Calculated properties

## SiH$_{3}$ adsorbed on N(CH$_{3}$)$_{2}$-precovered Mo(110) with 4.5 N(CH$_{3}$)$_{2}$ per nm², 1.12 nm² cell
RPBE//rev-vdW-DF2 results
remark: the same calculation in rev-vdW-DF2 missed its lab check on clean surfaces; the layer rearranges into a higher form than its reference, and a lower one may exist
formation energy (against SiH4(g) and H2(g)): -0.55 eV
change in adsorption energy from the clean surface (positive if weaker): 1.05 eV

## amorphous Al2O3 on β-Ga2O3(-201), mean line of the regular O atoms inside the amorphous Al2O3 in a stack
PBEsol ΔSCF on HSE06 geometries results
remark: one small model of the interface; the glass has partly ordered; includes this model's interface dipole
core-level O 1s binding-energy shift (relative to the mean line inside the β-Ga2O3): 0.10 eV

## LuNi$_{2}$Al$_{3}$ in P6/mmm, r2SCAN structure
r2SCAN + SOC + Boltzmann transport with a constant mean free path results
remark: not checked against measurements
transverse orbital magnetoresistance Δρ/ρ (averaged over three axes, with field times mean free path at 100 T nm): 5.1 %
transverse orbital magnetoresistance Δρ/ρ (averaged over three axes, with field times mean free path at 1000 T nm): 94 %
longitudinal orbital magnetoresistance Δρ/ρ (averaged over three axes, with field times mean free path at 100 T nm): 2.2 %
longitudinal orbital magnetoresistance Δρ/ρ (averaged over three axes, with field times mean free path at 1000 T nm): 29 %

## Ir in Fm-3m, cleavage on the (211) plane, cut between atomic planes 0.78 Å apart
RPBE on rescaled r2SCAN geometries results
remark: not checked against measurements
relaxed work of separation (both faces together, in the 1×1 cell): 4.99 J/m²
rigid work of separation (both faces together, unrelaxed): 5.28 J/m²
peak traction (in rigid separation, estimated at r2SCAN's peak opening): 36.2 GPa

## polar orthorhombic (Pca21) ZrO2 with Ge on 6.25% of the cation sites, (111) film at +2% biaxial strain, one quasi-random Zr30Ge2O64 cell, lowest unconstrained path found for polarization reversal in 32 formula units
r2SCAN+rVV10 results
remark: not checked against measurements; the polar phase is strongly distorted; the path passes a structure below both polar states
switching barrier: 1.6 meV per formula unit

## O vacancy with added NH near the interface of amorphous SiO$_{2}$ on amorphous InGaZnO$_{4}$, 1.3 Å into the amorphous InGaZnO4 from interface 1
HSE06 results
remark: one site in one model; includes a wider rearrangement of the stack; not checked against measurements
binding energy (positive if bound) relative to a free NH radical (charge +1 before and after): 3.71 eV

## gas-phase reaction Hf(N(CH3)2)3Cp + cyclo[NHSiH2NHSiH2] → Hf(cyclo[NSiH2NHSiH2])(N(CH3)2)2Cp + HN(CH3)2, second reactant: a molecular model of a silazane ring of two Si; surface modeled: silicon nitride
ωB97X-D3(BJ) results
remark: a structure keeps a stray imaginary mode
H-N distance (reacting bond in the second reactant): 1.00 Å
H-N Mayer bond order (reacting bond in the second reactant): 0.96

## (0001) surface of β-Si$_{3}$N$_{4}$ bearing 6.0 NH$_{2}$ and 6.0 NH per square nanometer, band of the symmetric N-H stretch of weakly hydrogen-bonded NH2 bonded to Si (4 modes per cell) at the reacting site before the step N-MoF5* + NH3 → N-MoF4(NH2)* + HF (earlier: MoF6 binds at N-H and loses F as HF; one surface proton had also moved), 1.5 nm² cell
PBEsol results
mean length of the stretching bonds: 1.023 Å